DFT results

At the r2SCAN level, Pd2Co3NiSn8 (space group P1, triclinic) shows an E_form of -0.13 eV atom⁻¹.
According to r2SCAN, Ge3SiC(0 1 0) surface (space group Cm, monoclinic) (film thickness 7.3 Å) has an IP of 4.92 eV.
At the HSEsol level, the (100) surface of VPd7 (space group I4/mmm) (3.9 Å film) shows a calculated Eg of 0.00 eV.
At the r2SCAN level, chlorine substituting for sulfur in Y4PSe2S (space group P2/m, monoclinic) (1 out of 4) shows a substitution energy E_sub of 1.82 eV.
According to PBEsol, a neutral vacant indium site in YSc2InN4 (space group Cmmm, orthorhombic) (cell size N_atoms = 32) (remark: doubtful: the moment doesn't fit the electron count, so bands are partly filled on this k-mesh) has a total spin moment ms of the cell of 1.593 μB and a largest atomic spin magnetic moment of 0.323 μB.
At the r2SCAN+D4 level, CsRbAuP(0 1 0) surface (space group Ama2, orthorhombic) (film thickness 7.6 Å) shows a vacuum work function of 1.68 eV.
According to PBEsol, a neutral vacant oxygen site (next to 1 In and 2 Sc) in Sc2IrInO8 (space group Cmmm, orthorhombic) (24-atom supercell, referenced to the pure elements) has a defect formation energy of 1.21 eV.
According to PBEsol, RuRh2NiAl4(1 1 0) surface (space group P4mm, tetragonal) (film thickness 6.3 Å) has a γ_surf of 2.17 J m⁻².
According to HSE06, TiV3Pd8 (space group C2/m, monoclinic) (remark: doubtful: it includes the strain energy of another functional's geometry) has a ΔH_mix relative to VPd2 (Immm) and TiPd2 (Immm) of 7.965 meV per atom.
According to HSE06, a (010)-oriented film of CuInS2 (thickness ≈ 8 Å, indices referred to the ordered cell, O substituted for the outermost S) has an IP of 5.44 eV.
According to optB88-vdW, scandium substituting for aluminum (site 1 of 2) in D022 TiAl3 (1 out of 27) has a density of states within about 0.4 eV of the Fermi energy of 0.521 states/eV per atom.
At the r2SCAN+D3(BJ) level, the (10-10) surface of SrCaGe (space group P-62m) (6.9 Å film) shows a γ_surf of 0.86 J m⁻².
At the PBEsol level, Mg4Zn2S4TeSe (space group Cm, monoclinic) shows a harmonic mean of the directional hole effective masses of 0.596 m_0, a VRH shear modulus G of 19.43 GPa, a VRH-averaged elastic modulus E of 52.37 GPa, a highest phonon frequency at q = 0 for the cell used in the calculation of 350.9 1/cm, a ΔH_mix relative to Mg2ZnS2Se (Cmc21) and Mg2ZnS2Te (Cmc21) of 4.106 meV per atom and a polycrystalline Poisson's ratio ν (Hill average) of 0.348.
At the HSE06 level, HfZrBi (space group Pnma, orthorhombic) shows a density of states within about 0.4 eV of the Fermi energy of 0.559 states/eV per atom.
According to MACE-MPA-0 (machine-learned potential), Ta5WSn2 (space group P-4m2, tetragonal) has a cell volume per atom of 18.2 A^3/atom.
According to r2SCAN, molybdenum substituting for hafnium in ordered Hf0.5Zr0.25Ti0.25N (space group R-3m, rhombohedral) (1 out of 8) has a lattice constant a of 3.163 angstrom, a c of 30.85 angstrom, an average nearest-neighbor distance at the 6-coordinate dopant site of 2.269 angstrom and a change in average atomic volume of -0.848 %.